{"formula": "MgYCuP2", "sg": "P3m1", "case": "(11-20) surface, 8.0 Å film", "xc": "GGA-PBEsol", "electron affinity [eV]": 3.24}
{"formula": "Ti4Al5", "sg": "I4/mmm", "case": "(110) surface, 12.2 Å film", "xc": "OFR2", "density of states within about 0.2 eV of the Fermi level [states/eV per atom]": 0.959}
{"formula": "TlK2PO4", "sg": "I-42m", "xc": "HSE", "density [g/cm³]": 4.315, "mean distance to the nearest neighbour [Å]": 1.991, "lattice constant a [Å]": 6.403, "lattice constant c [Å]": 7.087, "mean distance from K to its 4 nearest neighbours [Å]": 2.626}
{"formula": "β-BiFeO3", "sg": "Pnma", "case": "(001) surface, 10.7 Å film", "xc": "GGA-PBEsol", "remark": "not the ground state", "net magnetic moment [μB/atom]": 0.73}
{"formula": "M-type lutetium tantalate", "case": "tellurium-for-lutetium substitution, 1-in-4 replacement", "xc": "GGA-PBEsol", "substitution energy [eV]": 9.42}
{"formula": "Ga2ZnAuBa (100) surface", "sg": "I-4m2", "case": "4.6-Å-thick slab", "xc": "PBEsol+D3(BJ)", "density of states within about 0.2 eV of the Fermi level [states/eV per atom]": 0.629}
{"formula": "V2Nb4CN5", "sg": "P3m1", "case": "sulfur-for-nitrogen substitution (site 4 of 5), 1-in-20 replacement", "xc": "r2SCAN+SOC", "density of states within about 0.4 eV of the Fermi level [states/eV per atom]": 0.350}
{"formula": "triiron boride (010) surface", "sg": "Pnma", "case": "6.5-Å-thick slab", "xc": "r²SCAN", "density of states within about 0.2 eV of the Fermi level [states/eV per atom]": 0.448, "spin polarisation near the Fermi level [%]": -39.45, "largest spin moment on one atom [μB]": 2.832}
{"formula": "K2SnHfSe4", "sg": "P2/m", "case": "neutral Sn vacancy, 32-atom cell", "xc": "mTASK", "remark": "doubtful", "theoretical widest gap near the Fermi level [eV]": 0.691}
{"formula": "SrZnCl4", "sg": "I41/a", "xc": "optB86b-vdW", "theoretical band gap [eV]": 4.33}
{"formula": "CoAgRb2Cl6", "sg": "Fm-3m", "case": "tin-for-cobalt substitution, 1-in-4 replacement", "xc": "BEEF-vdW", "remark": "doubtful: the moment doesn't fit the electron count, so bands are partly filled on this k-mesh", "net spin moment of the cell [μB]": 7.25, "largest spin moment on one atom [μB]": 2.339}
{"formula": "InCu2Pd3 (010) surface", "sg": "Cmmm", "case": "6.2-Å-thick slab", "xc": "GGA-PBEsol", "work function [eV]": 4.75}
{"formula": "VBaF6", "sg": "R-3m", "case": "indium-for-vanadium substitution, 12.5% In doping", "xc": "r²SCAN", "lattice constant a [Å]": 7.415, "lattice constant c [Å]": 7.198, "mean distance from the doped site to its 6 nearest neighbours [Å]": 2.075, "change in volume per atom [%]": 1.635}
{"formula": "GaTl2LiF6 (11-20) surface", "sg": "P-3m1", "case": "5.9-Å-thick slab", "xc": "HSEsol", "ionization energy [eV]": 8.03}
{"formula": "AlInAsSb (100) surface", "sg": "Pmn21", "case": "10.8-Å-thick slab", "xc": "HSE", "electron affinity [eV]": 3.66}
{"formula": "Re2Pd5Cu", "sg": "I4/mmm", "xc": "GGA-PBEsol", "volume [Å³/atom]": 14.1}